Computed values

MGGAC run on tetragonal Y2IrAuC (P4/mmm) finished: N(E) within ~0.4 eV of E_F = 0.342 states/eV per atom